Computed values

At the PBEsol on rescaled r2SCAN geometries level, H bound to the Si vacancy in RuSi [No. 221] (hydrogen with 2 Ru and 2 Si in its coordination shell) (remark: not checked against measurements) shows a binding energy of interstitial H to the vacancy (positive if they attract, without zero-point energy) of 1.26 eV and a binding energy of interstitial H to the vacancy (positive if they attract, with zero-point energy from r2SCAN) of 1.32 eV. According to r2SCAN+rVV10 on rescaled r2SCAN geometries, H trapped at a vacancy of Ir in IrSi [Pnma] (H next to 1 Ir and 1 Si) (remark: not checked against measurements) has a binding energy of interstitial H to the vacancy (positive if they attract, without zero-point energy) of 0.71 eV and a binding energy of interstitial H to the vacancy (positive if they attract, with zero-point energy from r2SCAN) of 0.66 eV. At the PBEsol on rescaled r2SCAN geometries level, H bound to the N vacancy in Ti2N [No. 136] (hydrogen with 6 Ti in its first coordination shell) (remark: not checked against measurements) shows a binding energy of interstitial H to the vacancy (positive if they attract, without zero-point energy) of 0.36 eV and a binding energy of interstitial H to the vacancy (positive if they attract, with zero-point energy from r2SCAN) of 0.39 eV. At the r²SCAN level, H bound to the Ni vacancy in NiAl [No. 221] (hydrogen with 1 Ni in its first coordination shell) (remark: not checked against measurements) shows a binding energy of interstitial H to the vacancy (positive if they attract, without zero-point energy) of 0.38 eV and a binding energy of interstitial H to the vacancy (positive if they attract, with zero-point energy) of 0.38 eV. At the r²SCAN level, H bound to the N vacancy in TaN [No. 187] (hydrogen with 6 Ta and 2 N in its coordination shell) (remark: not checked against measurements) shows a binding energy of interstitial H to the vacancy (positive if they attract, without zero-point energy) of 0.45 eV and a binding energy of interstitial H to the vacancy (positive if they attract, with zero-point energy) of 0.65 eV. According to r²SCAN, H bound to the N vacancy in ZrN [No. 225] (hydrogen with 6 Zr in its first coordination shell) (remark: not checked against measurements) has a binding energy of interstitial H to the vacancy (positive if they attract, without zero-point energy) of 1.88 eV and a binding energy of interstitial H to the vacancy (positive if they attract, with zero-point energy) of 1.99 eV. At the r2SCAN+rVV10 on rescaled r2SCAN geometries level, H bound to the Al vacancy in ScAl [No. 221] (hydrogen with 1 Al and 4 Sc in its coordination shell) (remark: not checked against measurements) shows a binding energy of interstitial H to the vacancy (positive if they attract, without zero-point energy) of 0.68 eV and a binding energy of interstitial H to the vacancy (positive if they attract, with zero-point energy from r2SCAN) of 0.66 eV. According to r²SCAN, one hydrogen atom captured by a single vacancy in Nb [No. 229] (hydrogen with 5 Nb in its first coordination shell) has a binding energy of interstitial H to the vacancy (positive if they attract, without zero-point energy) of 0.32 eV and a binding energy of interstitial H to the vacancy (positive if they attract, with zero-point energy) of 0.40 eV. At the r²SCAN level, H bound to the Ni vacancy in Ni2Si [No. 62] (lowest-energy Ni site, H coordinated by 2 Ni and 1 Si) (remark: not checked against measurements; includes the vacancy's move to another kind of site) shows a binding energy of interstitial H to the vacancy (positive if they attract, without zero-point energy) of 0.38 eV and a binding energy of interstitial H to the vacancy (positive if they attract, with zero-point energy) of 0.35 eV. At the r²SCAN level, H bound to the Al vacancy in Ni3Al [No. 221] (H coordinated to 5 Ni, one Ni atom shifted from its own site onto the Al sublattice) (remark: not checked against measurements; run without spin, though r2SCAN would give the crystal moments; run without spin, though it lies lower with spin) shows a binding energy of interstitial H to the vacancy (positive if they attract, without zero-point energy) of 0.16 eV and a binding energy of interstitial H to the vacancy (positive if they attract, with zero-point energy) of 0.17 eV. At the PBEsol on rescaled r2SCAN geometries level, H trapped at a vacancy of Nb in NbAl3 [I4/mmm] (H next to 4 Al) (remark: not checked against measurements) shows a binding energy of interstitial H to the vacancy (positive if they attract, without zero-point energy) of 0.18 eV and a binding energy of interstitial H to the vacancy (positive if they attract, with zero-point energy from r2SCAN) of 0.23 eV. At the PBEsol on rescaled r2SCAN geometries level, H bound to the Si vacancy in Ni3Si [No. 221] (hydrogen with 3 Ni in its first coordination shell) (remark: not checked against measurements) shows a binding energy of interstitial H to the vacancy (positive if they attract, without zero-point energy) of 0.33 eV and a binding energy of interstitial H to the vacancy (positive if they attract, with zero-point energy from r2SCAN) of 0.32 eV. According to r2SCAN+rVV10 on rescaled r2SCAN geometries, H bound to the Al vacancy in PtAl2 [No. 225] (hydrogen with 1 Pt and 1 Al in its coordination shell) (remark: not checked against measurements) has a binding energy of interstitial H to the vacancy (positive if they attract, without zero-point energy) of 0.61 eV and a binding energy of interstitial H to the vacancy (positive if they attract, with zero-point energy from r2SCAN) of 0.62 eV. According to r²SCAN, H bound to the Mo vacancy in Mo3Al [No. 223] (hydrogen with 3 Mo and 1 Al in its coordination shell) (remark: not checked against measurements) has a binding energy of interstitial H to the vacancy (positive if they attract, without zero-point energy) of 0.86 eV and a binding energy of interstitial H to the vacancy (positive if they attract, with zero-point energy) of 0.88 eV. According to r2SCAN on rescaled RPBE geometries, H trapped at a vacancy in Co [Fm-3m] (ferromagnetic, H next to 5 Co) (remark: this functional tends to overestimate metals' moments) has a binding energy of interstitial H to the vacancy (positive if they attract, without zero-point energy) of 0.34 eV and a binding energy of interstitial H to the vacancy (positive if they attract, with zero-point energy from RPBE) of 0.37 eV. According to r²SCAN, H bound to the Ti vacancy in TiB2 [No. 191] (hydrogen with 1 B in its first coordination shell) (remark: not checked against measurements) has a binding energy of interstitial H to the vacancy (positive if they attract, without zero-point energy) of 1.17 eV and a binding energy of interstitial H to the vacancy (positive if they attract, with zero-point energy) of 1.22 eV.